rhombohedral B6S (space group R-3m, rhombohedral) by diffusion Monte Carlo on cohesion (with LDA's fixed nodes) → DMC cohesive energy 5.84 eV atom⁻¹
orthorhombic SiP by diffusion Monte Carlo on cohesion (with LDA's fixed nodes) → DMC cohesive energy 4.17 eV atom⁻¹
trigonal Rb6Ba14P6SI14 (space group P-3, trigonal) by diffusion Monte Carlo on cohesion (with LDA's fixed nodes) → DMC cohesive energy 3.54 eV atom⁻¹
monoclinic Cs2BaI4 (space group C2, monoclinic) by diffusion Monte Carlo on cohesion (with LDA's fixed nodes) → DMC cohesive energy 3.17 eV atom⁻¹
Mg3PN (space group Pm-3m) by diffusion Monte Carlo on cohesion (with LDA's fixed nodes) → DMC cohesive energy 3.37 eV atom⁻¹
orthorhombic Sc3ZrO5N (space group I2_12_12_1, orthorhombic) by diffusion Monte Carlo on cohesion (with LDA's fixed nodes) → DMC cohesive energy 7.15 eV atom⁻¹
orthorhombic Mg4(CN2)N2 (space group Pnma, orthorhombic) by diffusion Monte Carlo on cohesion (with LDA's fixed nodes) → DMC cohesive energy 4.43 eV atom⁻¹
orthorhombic CaMg(BO3)F (space group Pnma, orthorhombic) by diffusion Monte Carlo on cohesion (with LDA's fixed nodes) → DMC cohesive energy 5.86 eV atom⁻¹
CuPN2 (space group I-42d) by diffusion Monte Carlo on cohesion (with LDA's fixed nodes) → DMC cohesive energy 4.31 eV atom⁻¹